triclinic ZnGaAlSeS2Te (P1, No. 1) by r2SCAN+SOC (remark: doubtful) → CBM effective mass 0.23 m_e
NaCaAt3 (P63/mmc) by r2SCAN+D3(BJ)-ATM → CBM effective mass 0.28 m_e
Sn2Hg2ZnS5 (R3m) by HISS+SOC → CBM effective mass 0.79 m_e
rhombohedral LuSnSbTe4 (R3m, No. 160) by optB88-vdW → CBM effective mass 0.20 m_e
rhombohedral Al4SiGe3O14 (R-3m, No. 166) by r2SCAN meta-GGA → CBM effective mass 0.32 m_e
orthorhombic BaSr3S4 (Cmmm, No. 65) by r2SCAN+D4 (remark: doubtful) → CBM effective mass 0.43 m_e
cubic Na2TiTeO6 (Fm-3m, No. 225) by r2SCAN meta-GGA → CBM effective mass 0.44 m_e
cubic LiHfRhPb (F-43m, No. 216) by HSE06 hybrid DFT (remark: doubtful) → CBM effective mass 1.86 m_e
tetragonal B5N2P2As (I-4m2, No. 119) by GFN1-xTB (tight binding) → CBM effective mass 0.41 m_e
monoclinic Ag2HgSiOTe3 (Cm, No. 8) by r2SCAN meta-GGA → CBM effective mass 0.15 m_e
Ba2SrV2O8 (R-3m) by OFR2 → CBM effective mass 1.96 m_e
rhombohedral Rb2BaSnI6 (R3, No. 146) by r2SCAN+SOC → CBM effective mass 0.77 m_e